DFT results

Crystal	Space group	System	Functional	Remark	Result
distrontium copper trioxide	Immm, No. 71	-1.2% biaxial strain in the (001) plane	SevenNet-0 (machine-learned potential)	-	lowest optical phonon at the zone centre (negative if imaginary) 112.2 cm⁻¹
HfTiAu$_2$	P4mm, No. 99	at 10 GPa	PET-OMat-S (machine-learned potential)	-	volume 17.2 Å³/atom
Nb$_6$Mn$_4$CoPd	I4/mmm, No. 139	-	r2SCAN	-	net magnetic moment 0.67 μB/atom
Rb2MoCl4Br2	I4/mmm	-	r²SCAN+rVV10	doubtful: the gap is so narrow that the bands may be crossed or inverted	theoretical band gap 0.03 eV
Pd$_6$AgAu$_3$In$_2$	Cm, No. 8	-	PBEsol	-	formation energy -0.34 eV/atom
Ba2AlTaO6	Fm-3m	-	AM05	-	mean electron effective mass 0.86 m_e
NiAuIn	Imma	+2% uniaxial strain along [010]	r2SCAN	-	longest distance from Ni to its first shell of neighbours 2.758 Å; mean transverse strain -0.670 %
Cu3Ga	Pm-3m	-	r2SCAN	-	volume 12.1 Å³/atom